DFT results

At the r²SCAN+rVV10 level, an O atom (in C5HF6O2; bonded to C, and to In of the surface; one of 2 alike) of reacted hexafluoroacetylacetone (enol) (split into C5HF6O2 (on In) and H (on O)) on fluorinated bixbyite In2O3(111) surface (3.4 bridging F/nm²) (adsorbed at an areal density of 0.56/nm²) (remark: other products may be lower) shows a bond length O-C of 1.25 Å, a bond length O-In (to the surface) of 2.28 Å and a height above the adsorbate-free surface's top heavy atom of 0.6 Å.
According to r²SCAN+rVV10, an O atom (bonded to C and Ti) of intact adsorbed Ti(OiPr)4 on pristine NiSi(010) in the Pnma setting with b as the smallest lattice parameter (adsorbed at an areal density of 0.44/nm²) (remark: the thin slab distorts; the surface is metastable, as it has a lower form; partly dissociated, with a bond stretched by over 18%) has a bond length O-C of 1.43 Å, a bond length O-Ti of 1.76 Å and a height above the adsorbate-free surface's top heavy atom of 3.4 Å.
At the r²SCAN+rVV10 level, an O atom (bonded to C, and to Co of the surface; one of 2 alike) of intact adsorbed tricarbonyl(1,3-cyclohexadiene)ruthenium on bare (0001)-oriented cobalt surface (adsorbed at an areal density of 1.19/nm²) shows a bond length O-C of 1.22 Å, a bond length O-Co (to the surface) of 2.19 Å and a height above the adsorbate-free surface's top heavy atom of 2.2 Å.
According to r²SCAN+rVV10, an O atom (in C5H7O2; bonded to C, and to Zn of the surface; one of 2 alike) of reacted acetylacetone (enol) (split into C5H7O2 (on Zn) and H (on O)) on pristine (10-10)-oriented slab of wurtzite-phase ZnO (adsorbed at an areal density of 0.75/nm²) (remark: other products may be lower) has a bond length O-C of 1.28 Å, a bond length O-Zn (to the surface) of 2.08 Å and a height above the adsorbate-free surface's top heavy atom of 1.5 Å.
At the r²SCAN+rVV10 level, an O atom (in C6H5CoO; bonded to C, and to Ni of the surface) of the adsorbed product of the step CoCp(CO)2 → Co(C5H5)(CO)* + CO* on bare (111)-oriented nickel surface (adsorbed at an areal density of 1.20/nm²) (remark: the product may have lower forms) shows a bond length O-C of 1.23 Å, a bond length O-Ni (to the surface) of 2.03 Å and a height above the adsorbate-free surface's top heavy atom of 2.0 Å.